First-principles data

Mg2NiWO6 in R3, no. 146, at 300 kelvin by r2SCAN+U → cubic forces at classical thermal displacements percent of harmonic 16, four phonon percent of heat carrying phonons scattering 5, tunnelling percent of conductivity 4
SbTeI in C2/m, at 300 K by r2SCAN+rVV10 → cubic forces at classical thermal displacements percent of harmonic 19, four phonon percent of heat carrying phonons scattering 12, tunnelling percent of conductivity 5
Ge2SeS in Pmc21, at 600 K by r2SCAN+rVV10 → cubic forces at classical thermal displacements percent of harmonic 26, four phonon percent of heat carrying phonons scattering 18, tunnelling percent of conductivity 6
ScSbO4 in Cmmm, no. 65, at 300 kelvin by DFT (r2SCAN) → cubic forces at classical thermal displacements percent of harmonic 13, four phonon percent of heat carrying phonons scattering 4, tunnelling percent of conductivity 1
HoGaO3 in Pnma, no. 62, at 600 kelvin by DFT (r2SCAN) → cubic forces at classical thermal displacements percent of harmonic 20, four phonon percent of heat carrying phonons scattering 14, tunnelling percent of conductivity 21
Ba3Rh2HfO9 in P-3m1, no. 164, at 300 kelvin by DFT (r2SCAN) → cubic forces at classical thermal displacements percent of harmonic 17, four phonon percent of heat carrying phonons scattering 11, tunnelling percent of conductivity 9
Sr2GaNbO6 in C2/m, no. 12, at 300 kelvin by DFT (r2SCAN) → cubic forces at classical thermal displacements percent of harmonic 13, four phonon percent of heat carrying phonons scattering 15, tunnelling percent of conductivity 14
YIn(PO4)2 in I-4m2, no. 119, at 600 kelvin by DFT (r2SCAN) → cubic forces at classical thermal displacements percent of harmonic 18, four phonon percent of heat carrying phonons scattering 14, tunnelling percent of conductivity 15
SrCaSi in Pnma, no. 62, at 600 kelvin by DFT (r2SCAN) → cubic forces at classical thermal displacements percent of harmonic 25, four phonon percent of heat carrying phonons scattering 15, tunnelling percent of conductivity 15
calcite-type cadmium carbonate, at 600 kelvin by DFT (r2SCAN) → cubic forces at classical thermal displacements percent of harmonic 19, four phonon percent of heat carrying phonons scattering 28, tunnelling percent of conductivity 20
CaV2O5 in Pmmn, no. 59, at 600 kelvin by r2SCAN+U → cubic forces at classical thermal displacements percent of harmonic 22, four phonon percent of heat carrying phonons scattering 14, tunnelling percent of conductivity 14
Sr2LuNbO6 in P21/c, at 600 K by DFT (r2SCAN) → cubic forces at classical thermal displacements percent of harmonic 21, four phonon percent of heat carrying phonons scattering 20, tunnelling percent of conductivity 36